Calculated properties

SO2 (sulfur dioxide) (space group P1), at 2 gigapascals by HSE06+D3 -> min. optical phonon freq. at Γ (imag. as negative) 63.98 cm⁻¹
In4TeSe2S (space group Cm), under biaxial strain of -1.5% in the (100) plane by rVV10 -> min. optical phonon freq. at Γ (imag. as negative) 37.10 cm⁻¹
TaVGa2 intermetallic (space group Amm2), under biaxial strain of -0.8% in the (001) plane by HSE06 -> min. optical phonon freq. at Γ (imag. as negative) 44.99 cm⁻¹
HfPtNi2 intermetallic (space group P4/mmm) by SevenNet-0 (machine-learned potential) -> min. optical phonon freq. at Γ (imag. as negative) 81.34 cm⁻¹
Ti3Mn (space group Immm) by HSE06 -> min. optical phonon freq. at Γ (imag. as negative) 84.49 cm⁻¹
delafossite CuInO2 (space group R-3m), +1.2% shear strain between [11-20] and [1-100] by r²SCAN -> min. optical phonon freq. at Γ (imag. as negative) 127.4 cm⁻¹
BiIn2SbTe6 (space group Cm), +4.5% shear, axes [100] and [010] by r2SCAN+D3(BJ) -> min. optical phonon freq. at Γ (imag. as negative) 33.50 cm⁻¹
ScIn3BN5 (space group R3m) by PET-MAD-S 1.6 (machine-learned potential) -> min. optical phonon freq. at Γ (imag. as negative) -320.1 cm⁻¹
CrSi (space group P213) by PBEsol -> min. optical phonon freq. at Γ (imag. as negative) 182.2 cm⁻¹
defect chalcopyrite manganese gallium selenide, under biaxial strain of -1.2% in the (001) plane by HSE06 -> min. optical phonon freq. at Γ (imag. as negative) 74.29 cm⁻¹
sodium lead iodide Na2PbI4 (space group Cmmm), under biaxial strain of +1.2% in the (001) plane by r²SCAN -> min. optical phonon freq. at Γ (imag. as negative) 33.74 cm⁻¹, one-third of the trace of the high-frequency dielectric tensor 3.915, directionally averaged long-wavelength refractive index 1.979
LiSi2As3 (space group Imm2) by HSE06 -> min. optical phonon freq. at Γ (imag. as negative) 61.96 cm⁻¹